BaAu8Zn4 (space group I4/mmm)
functional: r2SCAN
formation enthalpy: -0.32 eV atom⁻¹

MnCaOSe (space group Pnma)
functional: r2SCAN
formation enthalpy: -2.12 eV atom⁻¹

Nb4Ru5Ir4 (space group I4/m)
functional: r2SCAN
formation enthalpy: -0.36 eV atom⁻¹

CuPt5Pd6 (space group Cmmm)
functional: r2SCAN
formation enthalpy: -0.04 eV atom⁻¹

TiP4O12 (space group C2/c)
functional: r2SCAN
formation enthalpy: -2.43 eV atom⁻¹

Sr3Ni4Ga2 (space group C2/m)
functional: r2SCAN
formation enthalpy: -0.27 eV atom⁻¹

Ga2FeTa3Zr3 (space group P-62m)
functional: r2SCAN
formation enthalpy: -0.30 eV atom⁻¹

Au4Ag2Ca (space group I4/mmm)
functional: r2SCAN
formation enthalpy: -0.38 eV atom⁻¹

GaPt4La2Ge3 (space group P-4m2)
functional: r2SCAN
formation enthalpy: -1.06 eV atom⁻¹

lautarite CaI2O6
functional: r2SCAN
formation enthalpy: -1.12 eV atom⁻¹
measured: formation enthalpy = -1003 kJ/mol (lautarite, 298.15 K)

Cr2NiPd6 (space group Fmmm)
functional: r2SCAN
formation enthalpy: -0.11 eV atom⁻¹

CeCaRb2O4 (space group P2/m)
functional: r2SCAN
formation enthalpy: -2.73 eV atom⁻¹

VMn5Cl12 (space group C2/m)
functional: r²SCAN+U+rVV10
formation enthalpy: -1.63 eV atom⁻¹

NiCrV2 (space group P4/mmm)
functional: r2SCAN
formation enthalpy: -0.06 eV atom⁻¹

VCr2Ag2S6 (space group C2/m)
functional: r2SCAN
formation enthalpy: -0.78 eV atom⁻¹

LaCuAsF (space group P4/nmm)
functional: r2SCAN
formation enthalpy: -2.16 eV atom⁻¹

CrB3 (space group R-3m)
functional: r2SCAN
formation enthalpy: -0.23 eV atom⁻¹

Zn6Ag2Sc (space group Immm)
functional: r2SCAN
formation enthalpy: -0.11 eV atom⁻¹

V3InSb5 (space group P6/mmm)
functional: r²SCAN+rVV10
formation enthalpy: -0.09 eV atom⁻¹

Tl2CdSnCl6 (space group R-3)
functional: r²SCAN+rVV10
formation enthalpy: -1.26 eV atom⁻¹

ZrAtBr2 (space group Ama2)
functional: r²SCAN+rVV10
formation enthalpy: -1.33 eV atom⁻¹

Fr2Mg2Po3 (space group C2/m)
functional: r²SCAN+rVV10
formation enthalpy: -0.96 eV atom⁻¹

PuNpS3 (space group Pnma)
functional: r2SCAN
formation enthalpy: -2.17 eV atom⁻¹

Mg2KRb2F7 (space group I4/mmm)
functional: r2SCAN
formation enthalpy: -3.46 eV atom⁻¹

MnZn2O4 (space group P4_322)
functional: r²SCAN+U
formation enthalpy: -1.81 eV atom⁻¹

VZn2Tl3F9 (space group P-3m1)
functional: r²SCAN+U
formation enthalpy: -2.44 eV atom⁻¹

WTa3 (space group Immm)
functional: r2SCAN
formation enthalpy: -0.06 eV atom⁻¹

Pb8Fe3F24 (space group P-1)
functional: r²SCAN+U
formation enthalpy: -2.61 eV atom⁻¹

RuK2CsCl8 (space group P2/m)
functional: r²SCAN+rVV10
formation enthalpy: -1.54 eV atom⁻¹

C4H4Mn3O10P2 (space group P-1)
functional: r²SCAN+U+rVV10
formation enthalpy: -1.52 eV atom⁻¹

MnSrF5 (space group C2/c)
functional: r²SCAN+U
formation enthalpy: -3.41 eV atom⁻¹

Pt7Sn3 (space group C2/m)
functional: r2SCAN
formation enthalpy: -0.36 eV atom⁻¹